Calculated properties

According to DFT (PBEsol), K2CdSnS4 (100) in I-4 (18.1 Å film) has a theoretical band gap of 1.86 eV. Experiment gives bulk K2CdSnS4 (monoclinic) a band gap of 2.2 eV.